{"compound": "amorphous aluminum lithium oxide (Al0.67Li0.33O1.17)", "method": "r2SCAN meta-GGA", "remark": "a learned potential made the glass", "static dielectric constant": 8.250}
{"compound": "amorphous Se-Si-Sb-As (25 at.% Si, 10 at.% Sb and 7 at.% As, balance Se)", "method": "r2SCAN meta-GGA", "remark": "a learned potential made the glass", "static dielectric constant": 7.966}
{"compound": "amorphous Ge35Se38Te27", "method": "r2SCAN meta-GGA", "remark": "a learned potential made the glass", "static dielectric constant": 14.914}
{"compound": "amorphous Ti-Si-Nb-O (cation ratio Ti:Si:Nb = 84:9:7)", "method": "r2SCAN meta-GGA", "remark": "a learned potential made the glass", "static dielectric constant": 26.695}
{"compound": "amorphous (Hf0.8Si0.2)O2", "method": "r2SCAN meta-GGA", "remark": "a learned potential made the glass", "static dielectric constant": 15.021}
{"compound": "amorphous Al23.9Hf14.6O54.1N7.4", "method": "r2SCAN meta-GGA", "remark": "a learned potential made the glass", "static dielectric constant": 14.357}
{"compound": "amorphous Al-Hf-Zr-O (cation ratio Al:Hf:Zr = 81:14:5)", "method": "r2SCAN meta-GGA", "remark": "a learned potential made the glass", "static dielectric constant": 11.212}
{"compound": "amorphous zirconium tantalum aluminum oxide (Zr0.68Ta0.22Al0.1O2.06)", "method": "r2SCAN meta-GGA", "remark": "a learned potential made the glass", "static dielectric constant": 21.071}
{"compound": "amorphous Si38.4B3.8O8.7N49.2", "method": "r2SCAN meta-GGA", "remark": "a learned potential made the glass", "static dielectric constant": 7.586}
{"compound": "amorphous Se-Sb-As-Ge (25 at.% Sb, 23 at.% As and 12 at.% Ge, balance Se)", "method": "r2SCAN meta-GGA", "remark": "a learned potential made the glass", "static dielectric constant": 16.108}
{"compound": "amorphous Si75Zr25 oxynitride with 70% N", "method": "r2SCAN meta-GGA", "remark": "a learned potential made the glass", "static dielectric constant": 11.867}
{"compound": "amorphous silicon calcium aluminum oxide (Si0.6Ca0.3Al0.1O1.65)", "method": "r2SCAN meta-GGA", "remark": "a learned potential made the glass", "static dielectric constant": 7.048}
{"compound": "amorphous Si51Ca49 oxynitride with 39% N", "method": "r2SCAN meta-GGA", "remark": "a learned potential made the glass", "static dielectric constant": 11.506}
{"compound": "amorphous Hf62Zr16Al11La11 oxide", "method": "r2SCAN meta-GGA", "remark": "a learned potential made the glass", "static dielectric constant": 19.635}
{"compound": "amorphous silicon magnesium oxide (Si0.54Mg0.46O1.54)", "method": "r2SCAN meta-GGA", "remark": "a learned potential made the glass", "static dielectric constant": 6.222}
{"compound": "amorphous Al26.5Hf11.9O57.9N3.7", "method": "r2SCAN meta-GGA", "remark": "a learned potential made the glass", "static dielectric constant": 11.380}
{"compound": "amorphous Se-Ge-As (25 at.% Ge and 22 at.% As, balance Se)", "method": "r2SCAN meta-GGA", "remark": "a learned potential made the glass", "static dielectric constant": 10.829}
{"compound": "amorphous titanium germanium niobium oxide (Ti0.45Ge0.32Nb0.23O2.115)", "method": "r2SCAN meta-GGA", "remark": "a learned potential made the glass", "static dielectric constant": 17.574}
{"compound": "amorphous Si31Ge27S22Se20", "method": "r2SCAN meta-GGA", "remark": "a learned potential made the glass", "static dielectric constant": 11.128}
{"compound": "amorphous B0.444C0.556:H (37 at.% H, 2.288 g/cc)", "method": "r2SCAN meta-GGA", "remark": "a learned potential made the glass", "static dielectric constant": 8.159}
{"compound": "amorphous aluminum lanthanum hafnium oxide (Al0.45La0.32Hf0.23O1.615)", "method": "r2SCAN meta-GGA", "remark": "a learned potential made the glass", "static dielectric constant": 15.492}
{"compound": "amorphous Hf88Ti12 oxide", "method": "r2SCAN meta-GGA", "remark": "a learned potential made the glass", "static dielectric constant": 21.388}
{"compound": "amorphous tantalum lanthanum hafnium bismuth oxide (Ta0.65La0.17Hf0.1Bi0.08O2.2)", "method": "r2SCAN meta-GGA", "remark": "a learned potential made the glass", "static dielectric constant": 20.406}
{"compound": "amorphous IGTO (In:Sn:Ga = 77:17:6)", "method": "r2SCAN meta-GGA", "remark": "a learned potential made the glass", "static dielectric constant": 17.172}
{"compound": "amorphous indium gallium zirconium oxide (In0.5Ga0.28Zr0.22O1.61)", "method": "r2SCAN meta-GGA", "remark": "a learned potential made the glass", "static dielectric constant": 17.380}
{"compound": "amorphous Hf-Zr-Ta-O (cation ratio Hf:Zr:Ta = 77:14:9)", "method": "r2SCAN meta-GGA", "remark": "a learned potential made the glass", "static dielectric constant": 19.403}
{"compound": "amorphous silicon magnesium oxide (Si0.71Mg0.29O1.71)", "method": "r2SCAN meta-GGA", "remark": "a learned potential made the glass", "static dielectric constant": 5.496}
{"compound": "amorphous Si69Ca22Al9 oxynitride with 62% N", "method": "r2SCAN meta-GGA", "remark": "a learned potential made the glass", "static dielectric constant": 9.675}
{"compound": "amorphous IGTO (In:Sn:Ga = 39:35:26)", "method": "r2SCAN meta-GGA", "remark": "a learned potential made the glass", "static dielectric constant": 14.168}
{"compound": "amorphous (Al₂O₃)₀.₂₅₉(B₂O₃)₀.₁₈(SiO₂)₀.₃₁₇(GeO₂)₀.₂₄₅", "method": "r2SCAN meta-GGA", "remark": "a learned potential made the glass", "static dielectric constant": 5.337}
{"compound": "amorphous lanthanum hafnium zirconium oxide (La0.55Hf0.27Zr0.18O1.725)", "method": "r2SCAN meta-GGA", "remark": "a learned potential made the glass", "static dielectric constant": 23.330}
{"compound": "amorphous Se-As-Sn (24 at.% As and 10 at.% Sn, balance Se)", "method": "r2SCAN meta-GGA", "remark": "a learned potential made the glass", "static dielectric constant": 11.573}